DFT results

r²SCAN+rVV10 with HSE06 band edges predicts that the orthorhombic CaTiO3(100)/monoclinic Sr2B2O5(001) interface has a valence-band offset (CaTiO3 minus Sr2B2O5) of 0.429 eV and a conduction-band offset (CaTiO3 minus Sr2B2O5) of -1.81 eV.

HSE06+SOC gives GaAs/Al0.875Ga0.125As0.625Sb0.375 grown on GaAs(001) a conduction-band offset (Al0.875Ga0.125As0.625Sb0.375 minus GaAs) of 0.101 eV, a valence-band offset (GaAs minus Al0.875Ga0.125As0.625Sb0.375) of -0.198 eV, a computed bandgap of GaAs of 1.30 eV and a computed bandgap of Al0.875Ga0.125As0.625Sb0.375 of 1.21 eV.

r²SCAN+rVV10 with HSE06 band edges gives cubic HfO2(111) with a D88 Ti5Si3(0001) overlayer (remark: this method failed a lab check: a barrier's change between two metals on one substrate) an electron barrier height of 1.05 eV and a hole barrier height of 4.38 eV.

r2SCAN meta-GGA gives InNbO3 [R-3] a density of 4.80 g/cm^3, a decomposition energy (negative if stable) of 61 meV per atom and a cohesive energy (E_coh) of 5.76 eV/atom.

r²SCAN+rVV10 predicts that C2/m TaAs2(20-1) on R-3m BaTiF6(11-20) has a shortest interfacial contact distance of 2.38 Å and an interface dipole (ID) of 0.408 eV.

r²SCAN+rVV10 with HSE06 band edges predicts that the hexagonal K3Bi(0001)/rhombohedral Al2O3(01-12) interface has a valence-band offset (K3Bi minus Al2O3) of 4.59 eV and a conduction-band offset (K3Bi minus Al2O3) of -3.44 eV.

G0W0@r²SCAN (with r²SCAN's spin-orbit coupling added) gives rhombohedral Mg3MoO6 [R3] a computed minimum direct band gap (G0W0+SOC) of 4.64 eV and a computed ΔEg (direct minus fundamental, SOC-corrected G0W0) of 0.16 eV.

r²SCAN+rVV10 predicts that a film of Pd(001) on SrHfO3(001) has an interfacial spacing d of 1.91 Å.

r²SCAN+rVV10 with HSE06 band edges gives the cubic CsH(100)/rhombohedral BaSiF6(10-10) interface a valence-band offset (CsH minus BaSiF6) of 5.88 eV and a conduction-band offset (CsH minus BaSiF6) of -1.21 eV.

r²SCAN+rVV10 gives trigonal MgO2H2(0001) on a tetragonal CuInS2(101) substrate a work of interfacial separation of 0.202 J/m², a shortest interfacial contact distance of 2.52 Å and an interface dipole (ID) of -0.209 eV.

r²SCAN+rVV10 predicts that Pt(111) on MgTiO3(0001) (ilmenite structure) (remark: this method failed a lab check: a work of adhesion's change between two substrates) has a work of separation (WoS) of 0.920 J/m², a work of adhesion (limited to the metal's work of cohesion) of 0.919 J/m² and a contact angle θ of 124 degrees.

r2SCAN meta-GGA predicts that amorphous Hf0.9Zr0.1O2 on 4H-SiC (remark: a learned potential made the glass) has an insulator mass density ρ of 8.40 g/cm^3 and an insulator's high-frequency relative permittivity ε∞ of 4.05.

HSE06+SOC predicts that Hg0.4375Cd0.5625S/Hg0.1875Cd0.8125S grown on InP(001) has a conduction-band offset (Hg0.1875Cd0.8125S minus Hg0.4375Cd0.5625S) of 0.293 eV, a valence-band offset (Hg0.4375Cd0.5625S minus Hg0.1875Cd0.8125S) of 0.166 eV, a computed bandgap of Hg0.4375Cd0.5625S of 1.27 eV and a computed bandgap of Hg0.1875Cd0.8125S of 1.73 eV.

r²SCAN+rVV10 predicts that I4/mmm TiAl3(112) on P-31m Ta2N(10-10) has a work of interfacial separation of 3.92 J/m², a shortest interfacial contact distance of 2.10 Å and a work function of TiAl3 minus that of Ta2N of 0.0193 eV.

r²SCAN+rVV10 predicts that rhombohedral NaErS2(10-11) on an orthorhombic Ca2Ge(001) substrate has a work of interfacial separation of 0.831 J/m², a shortest interfacial contact distance of 2.68 Å and an interface dipole (ID) of 0.144 eV.

r²SCAN+rVV10 predicts that hexagonal Co(10-11) on a monoclinic Pd5B2(201) substrate has a work of interfacial separation of 3.90 J/m², a shortest interfacial contact distance of 2.03 Å and a work function of Co minus that of Pd5B2 of 0.0436 eV.